Simulation summary

TaSn3S8 (space group No. 164), point defect As_S (site 4 of 4), 1-in-24 replacement
functional: r2SCAN+D3(BJ)
substitution energy E_sub: 2.3 eV

MnHfF6 (space group No. 225), point defect Nb_Hf, 1-in-4 replacement
functional: HSE06
remark: doubtful: it includes the strain energy of another functional's geometry
substitution energy E_sub: 4.3 eV

Rb2AgCoCl6 (space group No. 225), point defect O_Cl, 1-in-24 replacement
functional: r²SCAN
remark: doubtful: the run may have ended in a false, metastable or unconverged electronic or spin state
substitution energy E_sub: 0.8 eV

P4N6O (space group No. 58), point defect As_P (next to 4 N), 1-in-16 replacement
functional: r²SCAN
remark: doubtful
substitution energy E_sub: 3.2 eV